Task: estimate the PW91 result for the (100) surface of orthorhombic MgSiN2 [Pna21] (8.0 Å film).
Answer: EA 2.71 eV

Task: estimate the PBEsol result for a two-dimensional structure of Pb3Bi2Sb4Te12.
Answer: CBM effective mass 0.09 m_0